Calculated properties

bixbyite-structured Y2O3 (111) surface without adsorbates, etch step *Y + *OH + HBr(g) → *Y-Br + H2O(g) (HBr turning OH into H2O; once the site has reacted with 1 HBr), 1.94 nm² surface cell by r2SCAN+rVV10 -> Y-Br distance at the transition state (a bond that the reaction forms) 3.44 Å, O-H distance at the transition state (a bond that the reaction forms) 1.42 Å, scissile Br–H bond length in the transition structure 1.56 angstrom, O-Y distance at the transition state (a bond that the reaction breaks, shortest of 3) 2.43 Å, O-Y distance at the transition state (a bond that the reaction breaks, longest of 3) 2.81 Å
Cl/Ni(100) (single adatom) by RPBE -> nearest-neighbour distance to Ni at the preferred adsorption site 2.41 angstrom, vertical adatom height in the most favourable adsorption site, referenced to the clean surface's outermost atom 1.62 angstrom, Bader partial charge at the energetically preferred site -0.52 e, size of the adatom's Hirshfeld spin moment at its lowest-energy binding site 0.07 Bohr magnetons